CaIr2P2 (P3221), O_P, under the most favorable growth conditions for the defect; r2SCAN with HSE06 band edges; E_f(q = 0, E_F = E_VBM) 3.42 eV; E_f(q = -1, E_F = E_VBM) 3.42 eV
Rb2AgNbS4 (Fddd), (001) surface, ending in Rb over 2 S, from the bulk band edges; r2SCAN+rVV10; electron affinity 2.47 eV
CsHO (Pnma), Ca_Cs, under the most favorable growth conditions for the defect; r2SCAN with HSE06 band edges; E_f(q = +1, E_F = E_VBM) -1.92 eV
S11Ta2Tl4 (P-1), (001) facet, outermost layer S, subsurface Tl, from the bulk band edges; r2SCAN+rVV10; electron affinity 3.58 eV
AgLaSSe2Sr (Cmcm), F_S, under the most favorable growth conditions for the defect; r2SCAN+rVV10 with HSE06 band edges (remark: further charges may be stable); defect formation enthalpy with the Fermi energy at midgap 2.26 eV
ordered CuGaSe0.5S1.5 (C2), Mg_Ga, under the most favorable growth conditions for the defect; r2SCAN with HSE06 band edges; defect formation enthalpy with the Fermi energy at midgap 0.10 eV
CuOSc3 (Cmcm), (001) facet, outermost layer a half-occupied layer of O, subsurface Sc; DFT-r2SCAN; surface formation energy 1.55 J/m^2
4H-CSi (P63mc), Ge_Si-Vac_C pair; DFT-HSE06; trap level E_t − E_v (1-/2-) 2.71 eV; trap depth E_c − E_t (1-/2-) 0.43 eV